DFT results

formula, case, method, lower end of the Ru–Ru bond-length range [angstrom], maximum bond distance r_max(Ru–Ru) [angstrom], surface–adsorbate Ru–S bond length [angstrom]
clean Ru(0001), "surface Ru atom (bonded to 9 Ru, and to S of the adsorbate; 0.1 Å above the adsorbate-free surface's top heavy atom; one of 3 alike) beside adsorbed atomic S, coverage 0.99 per nm²", r²SCAN+rVV10, 2.59, 2.87, 2.30